According to r2SCAN+U, Pb2VF8 (C2/m) has a magnetic moment of 0.00 μB per atom. According to r2SCAN, the 193Ir Mössbauer spectrum of Zr2Ir3Si5 (Ibam) has a mean isomer shift against Ir metal of 0.64 mm/s. At the r2SCAN level, orthorhombic Rh4NiCa2B4 (Fmmm) shows an interband ε2 (0.5 eV) of 25, an interband ε2 (0.75 eV) of 28, an interband ε2 (1 eV) of 25, an interband ε2 (1.25 eV) of 25, an interband ε2 (1.5 eV) of 30 and an interband ε2 (2 eV) of 21. According to r2SCAN+rVV10, monoclinic ThSe2Cl2 (C2/m) has an elastic constant (C44) of 7.6 GPa, an elastic constant (C55) of 8.0 GPa, an elastic constant (C66) of 14.3 GPa, an elastic constant (C15) of -1.7 GPa, an elastic constant (C25) of 0.0 GPa and an elastic constant (C35) of -0.9 GPa. According to r2SCAN, tetragonal AlY2LaN (P4/mmm) has an electrons per atom (filled shells, La 5d) of 2.1, a band centre from the Fermi level (filled shells, La 5d) of -2.11 eV, an electrons per atom (filled shells, La 4f) of 0.2, a band centre from the Fermi level (filled shells, La 4f) of -2.28 eV, an electrons per atom (filled shells, Y 4d) of 1.8 and a band centre from the Fermi level (filled shells, Y 4d) of -2.06 eV. According to r2SCAN+rVV10, Sr3GeSe4 (Pmn21) has a field gradient Vzz (Ge) of 11.7 ×10²¹ V/m², a field gradient's asymmetry (Ge) of 0.41, a quadrupole coupling size (Ge) of 55.5 MHz and a highest NQR line (Ge) of 9.13 MHz. According to r2SCAN, tetragonal AuFeMn2N (P4/mmm) has an interband ε2 (0.5 eV) of 26, an interband ε2 (0.75 eV) of 24, an interband ε2 (1 eV) of 24, an interband ε2 (1.25 eV) of 19, an interband ε2 (1.5 eV) of 19 and an interband ε2 (2 eV) of 18. According to r2SCAN, La(SeO3)2 (P21/c) has a computed band gap of 0.69 eV. According to r2SCAN+rVV10 shifted to the HSE06 gap, C14H12BrNO2 (Pc) has an onset of direct absorption at 1 per μm of 2.89 eV, a computed onset above band gap of 0.00 eV, an onset of direct absorption at 10 per μm of 2.89 eV, a direct absorption at 589 nm of 0.00 per μm and an efficiency of an ideal solar cell 0.5 μm thick by direct absorption of 4.6 %. At the r2SCAN level, Ca2Pt2ZnSn3 (Cm) shows a colour CIELAB (L*) of 76, a colour CIELAB (a*) of 3, a colour CIELAB (b*) of -1 and a colour CIELAB (C*) of 3. At the r2SCAN shifted to the HSE06 gap level, BiScO4 (P2/c) shows a refractive index at long wavelengths of 2.21, an electronic permittivity of 4.91, a refractive index at 589 nm of 2.34, a birefringence at long wavelengths of 0.103, a birefringence at 589 nm of 0.137 and an onset of direct absorption at 1 per μm of 2.81 eV. According to r2SCAN, tetragonal PtZrBa (P4/nmm) has a volume of 28.8 Å³ per atom. According to r2SCAN, Sc3Pd2Ge4 (C2/m) has an absorption of a small sphere in water (400 to 700 nm) of 14 μm²/μm³ and an absorption of a small sphere in water (700 to 1350 nm) of 5.3 μm²/μm³. According to r2SCAN, cubic In7PtGeO8 (F-43m) has a colour CIELAB (L*) of 59, a colour CIELAB (a*) of 8, a colour CIELAB (b*) of 0.00 and a colour CIELAB (C*) of 8. According to r2SCAN, Y2CuAs2 (P63/mmc) has a states at the Fermi level per eV per atom of its element (Y 4d) of 0.65, a states at the Fermi level per eV per atom of its element (Cu 3d) of 0.045, a states at the Fermi level per eV per atom of its element (As 4s) of 0.002 and a states at the Fermi level per eV per atom of its element (As 4p) of 0.048. According to r2SCAN+U, monoclinic PtNiCa2O6 (C2/m) has a resistivity times mean free path along worst axis of 47.5 ×10⁻¹⁶ Ω m² and a spin polarisation of current of 99 %. According to r2SCAN, triclinic Ag2BaSiSeS3 (P1) has a nearest neighbours (Si–S) of 2.13 Å, a nearest neighbours (Si–Se) of 2.29 Å, a nearest neighbours (Ag–S) of 2.47 Å and a nearest neighbours (Ba–S) of 3.30 Å. According to r2SCAN, monoclinic Cu3Ni2Hf2 (C2/m) has a width of hyperbolic range of 0.00 eV and a mean interband ε2 from 800 to 2500 nm of 44. At the r2SCAN level, BaIrB (Cmce) shows a permittivity at 633 nm (ε1) of 4.6 and a permittivity at 633 nm (ε2) of 13. At the r2SCAN level, tetragonal In5PtRh4 (P4/mmm) shows a shear modulus of 46.8 GPa, a Young's modulus of 129 GPa, a Poisson ratio of 0.37, a density of 11.7 g/cm³, a hydrostatic bulk modulus of 170 GPa and a universal anisotropy index of 2.8. According to r2SCAN+rVV10, CsKSeS (P3m1) has a quadrupole coupling size (K) of 1.26 MHz, a highest NQR line (K) of 0.632 MHz, a field gradient Vzz (Se) of 64.1 ×10²¹ V/m², a field gradient's asymmetry (Se) of 0.00, a field gradient Vzz (S) of 27.5 ×10²¹ V/m² and a field gradient's asymmetry (S) of 0.00. At the r2SCAN level, tetragonal Pt2IrV3 (P4/mmm) shows a log moment slope with log volume of 6.19 and a hydrostatic bulk modulus of 232 GPa. At the r2SCAN level, tetragonal BiGa2Mg5 (I4/mcm) shows a states at the Fermi level per eV per atom of its element (Ga 4s) of 0.054, a states at the Fermi level per eV per atom of its element (Ga 4p) of 0.77, a states at the Fermi level per eV per atom of its element (Bi 6s) of 0.029 and a states at the Fermi level per eV per atom of its element (Bi 6p) of 0.48. According to r2SCAN, monoclinic PtNiLa2 (P21/m) has a shear modulus of 17.3 GPa, a Young's modulus of 48.2 GPa, a Poisson ratio of 0.39, a density of 9.15 g/cm³, a hydrostatic bulk modulus of 73.1 GPa and a universal anisotropy index of 0.65.